Computed values

In₂GaAlAsP₃ (space group Cm) by PBEsol → volume 23.3 Å³ per atom